Within optB88-vdW, neutral V_C in Si4Ge3C (space group P-43m) (cell size N_atoms = 32) is found to have a near-Fermi-level density of states (DOS, window half-width ≈ 0.4 eV) of 0.223 states/eV per atom.
Zr3CN2 (space group P-3m1) was studied in PBEsol, where its near-Fermi-level density of states (DOS, window half-width ≈ 0.4 eV) equals 0.282 states/eV per atom.
Within revTPSS, neutral Mo_W in ordered W0.25Mo0.75N (space group P-3m1) (cell size N_atoms = 32) is found to have a near-Fermi-level density of states (DOS, window half-width ≈ 0.4 eV) of 0.403 states/eV per atom.
Within r2SCAN, Si_C (site 2 of 4) in HfTa2C3 (space group P2/m) (with 16.7% silicon) is found to have a near-Fermi-level density of states (DOS, window half-width ≈ 0.4 eV) of 0.275 states/eV per atom.